Computed values

Mo6GaSb [Pm-3] | mBEEF | V/N 15.5 Å³/atom
VReP2 [P-3m1] | r2SCAN+SOC | DOS near E_F (about ±0.4 eV) 0.492 states/eV per atom
Pd3Au [Cmmm] | DFT (LDA) | DOS near E_F (about ±0.2 eV) 1.421 states/eV per atom
LiVS3 [Cm] | PET-MAD-S 1.6 (machine-learned potential) | G_H 6.12 GPa | E_Hill 16.33 GPa | Hill-averaged Poisson ratio 0.334 | longitudinal sound speed in the polycrystalline material 3.310 km/s | transverse wave speed c_T in a polycrystalline solid 1.652 km/s | Θ_D (elastic) 194.6 K
Zn4OS3 [Pmn21] | DFT-r2SCAN | lowest optical phonon frequency at Γ (imaginary shown as negative) 74.56 cm⁻¹ | direction-averaged optical dielectric constant 5.272 | directionally averaged long-wavelength refractive index 2.296
vanadium dioxide [P6_3/mmc] | rVV10 | lowest optical phonon frequency at Γ (imaginary shown as negative) 31.77 cm⁻¹
MgHfCu4 [F-43m] | PET-MAD-S 1.6 (machine-learned potential) | lowest optical phonon frequency at Γ (imaginary shown as negative) 102.0 cm⁻¹
Cu2GaSbSe4 [I-42m] | DFT-PBEsol (remark: without LO-TO splitting) | highest-frequency Γ mode without LO–TO splitting 232 cm⁻¹